Simulation summary

## CoSi (P213), isolated 1.1 nm thick (100) slab, 20 atomic layers, both surfaces ending in Co/Si, truncated 0.87 Å above the next Co/Si layer, ordered top-side H adsorbate layer, 5.2 × 10¹⁴ atoms/cm²
DFT-r2SCAN results
remark: magnetic here, unlike the bulk, perhaps spuriously
relaxed interlayer distance between layers 1 and 2 from the top: 0.045 Å
relaxed interlayer distance between layers 2 and 3 from the top: 0.705 Å
relaxed interlayer distance between layers 3 and 4 from the top: 0.193 Å

## free pair of neutral barium and mercury atoms, pair potential normalized to the Coulomb repulsion of the bare nuclei, lowest electronic state obtained
scalar-relativistic r²SCAN results
remark: not checked against measurements
interatomic screening function at 0.9 Å separation: 0.00813
interatomic screening function at 1 Å separation: 0.00569
interatomic screening function at 1.1 Å separation: 0.00400
interatomic screening function at 1.2 Å separation: 0.00284
interatomic screening function at 1.3 Å separation: 0.00204
interatomic screening function at 1.4 Å separation: 0.00148

## an isolated pair of neutral Ne and Rh atoms, lowest electronic state found, classical scattering by the repulsive part of the potential, Rh striking Ne at rest, by laboratory energy
scalar-relativistic r²SCAN results
remark: not checked against measurements
nuclear stopping cross-section εn at an incident energy of 610 eV: 527 eV Å²
nuclear stopping cross-section εn at an incident energy of 1830 eV: 922 eV Å²
nuclear stopping cross-section εn at an incident energy of 6099 eV: 1550 eV Å²
nuclear stopping cross-section εn at an incident energy of 18298 eV: 2190 eV Å²

## hydrogenated amorphous silicon carbide (a-SiC:H, 42 at.% H, Si40C44H60 cell), reaction Si-Si + HCl → Si-Cl + H-Si of one molecule with one Si-Si bond, at one 2.39 Å bond picked as typical, with the attacked Si bonded to 2 C and 2 Si, and the leaving Si to 1 H, 2 C and 1 Si at angles of 98°, 116° and 116° to the bond, before the molecule comes
r²SCAN+rVV10 results
remark: the glass is a bond-switching model
Bader atomic charge Q of the attacked silicon centre: 1.65 e
net atomic charge of the leaving Si from Bader analysis: 2.00 e

## silicon–carbon bond scission by the OH⁻ ion in water for SiC or SiCO modeled as the cluster Si(CH2SiH3)2F-CH2SiH3, extra explicit waters: 3, etchant: 1 M, mechanism: associative
PBE0-D3(BJ)/SMD//B3LYP-D4 results
remark: this method missed its lab check; the change with temperature is unreliable
common logarithm of the transition-state theory (TST) rate per bond per second in 1 molar etchant at 80 °C: -4.8

## amorphous In-Ga oxide (In:Ga = 1:1), Ga atom (bonded to 4 O; 3.11 Å from the defect) at an O vacancy (charge 0; the missing O was bonded to 2 In and 1 Ga; nearest metals In at 1.8 Å, In at 2.3 Å, Ga at 3.0 Å, Ga at 3.1 Å and Ga at 3.3 Å)
DFT-r2SCAN results
remark: not checked against measurements; a learned potential made the glass; with the core hole its sign may differ
initial-state contribution to the Ga 1s binding energy shift from the average over Ga atoms in the defect-free film: 0.07 eV
initial-state Ga 1s core-level binding energy shift relative to the same atom in the defect-free structure: 0.06 eV

## (0001) face of beta-Si3N4 bearing 6.0 NH2 and 6.0 NH species per square nanometre, Br atom (in Br3Hf; bonded to Hf; accepting an H bond from N; one of 3 alike) of the adsorbed product of the step N-H* + HfBr4 → N-HfBr3* + HBr, at a coverage of 0.67/nm²
r²SCAN+rVV10 results
remark: the product may have lower forms
length of the Br–Hf bond: 2.64 Å
length of the hydrogen bond accepted from nitrogen, measured between H and the acceptor: 2.74 Å
height above the topmost non-hydrogen atom of the adsorbate-free surface: 2.1 Å

## aqueous cleavage of the Hf-O bond of Hf(OH)3-OY(OH)2(H2O) (a cluster model of doped or mixed HfO2) by F⁻, 3 additional explicit H₂O, etchant at 1 mol L⁻¹, path starting with binding of the new group at the metal center
r²SCAN-D4/SMD//B3LYP-D4 results
remark: this method missed its lab check; the change with temperature is unreliable; the metal has fewer neighbors than in many solids, so may react far more easily than its film; the metal may hold too few waters; ωB97M-V's barriers on metals are below measured ones; forms with a further bridge, which can be much lower, were left out
common logarithm of the transition-state theory (TST) rate per bond per second in 1 molar etchant at 80 °C: 5.2

## Si0.5Ge0.5(100)-(2×1) with one H per dimer atom, etch step (*Ge)(*GeH)(*Si)SiH + H2O(g) + H2O(g) → (*Ge)(*GeH)(*Si)Si(OH) + H2(g) + H2O(g) (H2O replacing H, with a second H2O as the proton's relay), one Si at the site coordinated before the step to H at 1.49 Å, Si at 2.36 Å and Ge at 2.40 and 2.45 Å, 1.22 nm² simulation cell
r²SCAN+rVV10 results
remark: one random arrangement of the alloy
new Si–O bond length in the product: 1.66 Å

## amorphous TiO2 with 4.1 OH per 100 Å² of surface, reaction O-H* + HfCp(OMe)3 → O-Hf(OMe)3* + CpH (HfCp(OMe)3 = (cyclopentadienyl)trimethoxohafnium), 1.46 nm² of surface per supercell
r²SCAN+rVV10 results
remark: one patch of a glass that a learned potential made
transition-state Bader charge of the reacting O atom: -1.19 e
transition-state Bader charge of the reacting H atom: 0.42 e
transition-state Bader charge of the reacting Hf atom: 2.66 e

## the reaction SiOH* → OH* + Si* on Si-terminated Mo3Si(110)
rev-vdW-DF2 results
remark: this method missed its lab check
activation barrier relative to the adsorbed reactant: 0.44 eV

## gas-phase reaction WOF4(py) → WOF4 + pyridine, py: pyridine
PBE0-D3(BJ) results
remark: this method missed its lab check
BDE at 298 K: 107.6 kJ/mol
ΔS_rxn at 298 K and 1 bar: 166 J/(mol K)

## amorphous In-Ga-Zn-O (In:Ga:Zn = 1:3:2), Zn atom (bonded to 5 O; 3.94 Å from the defect) at an O vacancy holding one H (charge +1; as H on metal; the missing O was bonded to 3 Ga; nearest metals Ga at 1.7 Å, Ga at 1.9 Å, Ga at 2.0 Å, Zn at 3.5 Å and Zn at 3.5 Å)
DFT-r2SCAN results
remark: not checked against measurements; a learned potential made the glass; without the cell's charged background, about 0.2 eV higher per unit of positive charge; with the core hole its sign may differ
initial-state contribution to the Zn 1s binding energy shift from the average over Zn atoms in the defect-free film: -0.33 eV
initial-state Zn 1s core-level binding energy shift relative to the same atom in the defect-free structure: -0.05 eV

## clean Pt(111) surface, one impact of a neutral 6.8 eV Xe atom, configuration of maximum force on the projectile, approach at 45° from perpendicular, extrapolated incoming path passing two first-layer Pt atoms at 1.09 and 1.00 Å, target temperature 0 K
r²SCAN+rVV10 on r²SCAN geometries results
remark: not checked against measurements; one trajectory, not a mean
P.E. w.r.t. the resting slab and a non-interacting projectile: 2.76 eV

## amorphous SiO2 with a surface concentration of 1.4 free –OH sites/nm², etch step (*O)3Si(OH) + HF(g) → (*O)2SiF(OH) + *OH (HF breaking the Si-O back bond), reacting Si initially has O nearest neighbors at 1.62, 1.64, 1.64 and 1.66 Å and loses its bond to the one at 1.64 Å, 1.45 nm² cell
transition-state theory on RPBE//r²SCAN+rVV10 results
remark: r2SCAN+rVV10 missed its lab check on barriers; one patch of a glass that a learned potential made; one site of one small amorphous model; the surface is metastable, as it has a lower form
log10 of the elementary-step rate per free surface site in s⁻¹ from the gas at p = 1 Torr and T = 25 °C: -16.3
log10 of the elementary-step rate per free surface site in s⁻¹ from the gas at p = 1 Torr and T = 250 °C: -8.5
log10 of the elementary-step rate per free surface site in s⁻¹ from the gas at p = 1 Torr and T = 600 °C: -4.3

## Heusler Cu2HfAl (Fm-3m), r²SCAN geometry
PBEsol + Boltzmann transport with a constant mean free path results
remark: the same calculation in r2SCAN missed its lab check
ordinary RH (295 K, B → 0): -2.27 ×10⁻¹⁰ m³/C

## TiB2 (P6/mmm), tungsten impurity atoms dissolved, element-rich limits at μi = μi(pure element) or where a vacancy formation energy reaches zero, other compounds neglected
PBEsol on r²SCAN geometries results
remark: not checked against measurements; may not be converged with the cell's size; this route is in doubt
Ti-rich equilibrium activation enthalpy of interstitial diffusion, with its most stable site as the zero of energy: 12.77 eV
B-rich equilibrium activation enthalpy of interstitial diffusion, with its most stable site as the zero of energy: 16.16 eV

## Si28B6P4O75 glass (a borophosphosilicate with Si, B and P in the atomic proportions 14:3:2), one H2 molecule
r²SCAN on r²SCAN+rVV10 geometries results
remark: not checked against measurements; the glass is a bond-switching model
E_sol (most stable site, vs. free gas, < 0 if bound, median of 5 cells): -0.05 eV

## cubic BP, yttrium at the boron position, neutral charge state, relaxed off-site Y, defect density 1e20 cm^-3
PBEsol (partly with r²SCAN force constants) + T-matrix and Boltzmann transport results
remark: the same calculation in r2SCAN missed its lab check; may not be converged in the phonon mesh; from a small supercell, whose images affect the defect strongly
κL reduction at 300 K: 78 %
defect-induced thermal resistivity at 300 K: 7.3 m K/kW

## beta-Ga2O3 (C2/m), vacancy of Ga, on the Ga site with 4 O neighbours at a mean 1.84 Å, net spin 1 μB at charge 0 and 2 μB at charge -1, in a metastable form at charge 0
DFT-HSE06 results
remark: one charge is never the lowest (negative U); may be a broken-symmetry spin state; such energies were too low in their lab check
vertical emission energy for radiative electron capture at charge state 0: 1.55 eV
vertical defect-to-conduction-band transition energy, initial charge -1: 4.07 eV

## F-covered Al(100) at a coverage of 9.4 F atoms/nm², starting from the clean surface, reaction 1/2 F2(g) → F(surface), periodic surface cell, 1.27 nm² in area
rev-vdW-DF2//r²SCAN+rVV10 results
remark: r2SCAN+rVV10 missed its lab check; a rebuilt layer, which a real surface needn't reach
ΔEr averaged over coverage from 0 to this value: -4.53 eV
mean energy of reaction for raising the coverage from 6.3 per nm² to this value: -4.55 eV

## electron-attachment-induced cleavage of vapor-phase CH2SH into neutral HSCH and the atomic hydrogen anion, parent molecule: sulfanylmethyl radical
CCSD(T)//ωB97X-D3(BJ) results
remark: not checked against measurements
thermochemical threshold at 0 K: 2.98 eV

## Ti(N(CH3)2)Cp adsorbed on N/Ti-terminated TiN(100)
RPBE//rev-vdW-DF2 results
remark: the same calculation in rev-vdW-DF2 missed its lab check
E_f (vs. Ti(s), CH4(g), NH3(g), H2(g)): 7.71 eV

## gas-phase reaction GaH3(PMe3) → GaH3 + PMe3
a collision-limit estimate on ωB97M-V//PBE0-D3(BJ) results
remark: not checked against measurements
log₁₀ of the upper-bound high-pressure-limit rate coefficient in s⁻¹ at 200 °C: 6.7
log₁₀ of the upper-bound high-pressure-limit rate coefficient in s⁻¹ at 300 °C: 8.5
log₁₀ of the upper-bound high-pressure-limit rate coefficient in s⁻¹ at 400 °C: 9.7